DFT results

Cl-doped Σ7 (321)[-111] symmetric tilt grain boundary in bcc Mo (one segregated atom for every 0.93 nm² of boundary) was studied in r2SCAN (remark: this method missed its lab check), where its E_seg,min (from a bulk Mo substitutional site, negative if bound) equals -2.21 eV.

Within r2SCAN, Co at the coincidence interface of Mo(001) with TiN(001) (one solute atom per 0.79 nm², matched at 8:9 surface cells, rotated by 45°, TiN strained by -0.7% and -0.7%) (remark: not checked against measurements; an idealized interface, with no sites tried inside the TiN) is found to have an E_seg,min (from a bulk Mo substitutional site, negative if bound) of -2.14 eV.